First-principles data

Compound & Symmetry & System & Method & Remark & Result \\
\hline
hexagonal VN (vanadium nitride) & P-6m2 & Al in solid solution, Δμi ≤ 0 and vacancy E_f ≥ 0 as the only bounds on the rich limits, no limits from other compounds & r2SCAN & this method missed its lab check; a structure wasn't relaxed in its final electronic state; this route is in doubt & equilibrium activation energy Q for diffusion via V vacancies in the V-rich limit, measured from its lowest-energy site 6.58 eV; equilibrium Ea for N-vacancy-assisted diffusion from the ground-state site, V-rich 7.81 eV; equilibrium Ea for V-vacancy-assisted diffusion from the ground-state site, N-rich 3.87 eV; Q (V_N mechanism, equilibrium, N-rich, from the most stable site) 15.94 eV \\
V2N & P-31m & dissolved Ru, rich limits set by the pure elements or spontaneous vacancies, ignoring other compounds & RPBE on r2SCAN geometries & the same calculation in r2SCAN missed its lab check; this route is in doubt & equilibrium activation energy Q for diffusion via V vacancies in the V-rich limit, measured from its lowest-energy site 4.66 eV; equilibrium Ea for V-vacancy-assisted diffusion from the ground-state site, N-rich 3.39 eV \\